DFT results

We ran DFT-LDA on BiMnSe₃ (space group C2/m) and found that its magnetic moment per atom is 0.00 μ_B/atom.
We ran DFT (r2SCAN) on CrMnSb₂O₆ (space group R3) and found that its magnetic moment per atom is 0.70 μ_B/atom.
When HfVO₄ (space group Pmc2₁) (uniaxial [001] strain of -0.5%) is calculated with DFT (r2SCAN), the magnetic moment per atom is 0.17 μ_B/atom.
When FeNiSn₂ (space group P6/mmm) (3 GPa) is calculated with DFT (PBEsol), the magnetic moment per atom is 0.41 μ_B/atom.
When AgCuCr₂Se₄ (space group Cm) ((001) biaxial strain, ε = +3%) is calculated with DFT-LDA, the magnetic moment per atom is 0.75 μ_B/atom.
When Fe₄CoPtNi₄ (space group Pm) ((001) biaxial strain, ε = +3%) is calculated with DFT (PBEsol), the magnetic moment per atom is 1.58 μ_B/atom.
When CoPtNi (space group Imm2) ((001) biaxial strain, ε = -1%) is calculated with DFT (PBE), the magnetic moment per atom is 0.96 μ_B/atom.
When Ti₃MoRuCo (space group P4mm) ((001) biaxial strain, ε = -1%) is calculated with RPBE, the magnetic moment per atom is 0.06 μ_B/atom.
We ran WC on FePt₃Pd₂ (space group Pmmm) and found that its magnetic moment per atom is 0.65 μ_B/atom.
We ran DFT (PBE) on RhCo (space group R3̄m) ((112̄0) biaxial strain, ε = +2.4%) and found that its magnetic moment per atom is 1.22 μ_B/atom.
We ran DFT (r2SCAN) on Fe4Co3Ni (space group P4/mmm) (P4/mmm order with 33% unlike pairs) and found that its magnetic moment per atom is 2.28 μ_B/atom.
When Fe2CoNi3B6 (space group Amm2) (-2.25% biaxial strain in the (010) plane, other dimensions held) is calculated with revTPSS, the magnetic moment per atom is 0.21 μ_B/atom.